First-principles data

Crystal, Space group, Case, Method, Remark, Result
GaB2As3, "P3m1, no. 156", lattice fixed to that of AlB2As3, SevenNet-l3i5 (machine-learned potential), -, elastic stiffness coefficient c44 36.43 GPa; Poisson's ratio (Voigt–Reuss–Hill average) 0.272; isotropic aggregate VP 4.934 km s⁻¹; S-wave velocity of the polycrystalline material 2.763 km s⁻¹; ΘD (elastic) 360.4 K
HfGeSi2O8, "Pm, no. 6", (010) plane strained biaxially by +3%, PBE0@PBE, -, theoretical band-gap energy 4.4 eV
akimotoite (magnesium metasilicate), "R-3, no. 148", (0001) plane strained biaxially by +3%, MACE-MPA-0 (machine-learned potential), -, E_strain 25.07 meV atom⁻¹; average in-plane stress (σxx + σyy)/2 (tensile > 0) 14.19 GPa
Ti3Nb2Ru5, P2/m, -0.8% uniaxial strain along [100], PBEsol, -, cell volume per atom 15 Å³/atom
CsLiZnF4, "P4/mmm, no. 123", under 6 GPa pressure, PBE+D3, -, CBM effective mass 0.53 m0
aluminum selenide, "R-3c, no. 167", lattice fixed to that of Al2S3, LDA, -, CBM effective mass 0.34 m0
ZrNb7N8, C2/m, -, PET-OMAD-S (machine-learned potential), -, polycrystalline shear modulus in the Voigt-Reuss-Hill approximation 138.7 GPa; Hill-averaged Young's modulus 359.0 GPa; Poisson's ratio (Voigt–Reuss–Hill average) 0.294; isotropic aggregate VP 7.567 km s⁻¹; S-wave velocity of the polycrystalline material 4.088 km s⁻¹; ΘD (elastic) 617.0 K
AlRu, "Pm-3m, no. 221", lattice fixed to that of ZrRu, PBE, -, mean nearest-neighbour distance 2.832 Å; average distance from the Al site to its 8 nearest neighbors 2.832 Å
Co10NiCu, "P3m1, no. 156", "+1.6% biaxial strain in (0001), no Poisson relaxation", PBE, doubtful, DOS within ~0.4 eV of EF 0.965 states/eV per atom; degree of spin polarisation around EF -63.75 %; E_strain 7.466 meV atom⁻¹
molybdenum disulfide, -, two-dimensional crystal, PBE, -, theoretical smallest direct gap 1.665 eV
HfPtS4, -, "two-dimensional crystal, in-plane εxx = εyy = +1.5%", PBEsol, -, E_strain 3.675 meV atom⁻¹; average in-plane stress (tensile positive) 1.209 N/m
Zn4SSe2Te, Aem2, -, PET-OMat-S (machine-learned potential), -, polycrystalline shear modulus in the Voigt-Reuss-Hill approximation 26.75 GPa; Hill-averaged Young's modulus 68.86 GPa; highest Γ-point phonon frequency of the simulation cell 271.3 cm-1; E − E(I-4 ordering) 1.107 meV atom⁻¹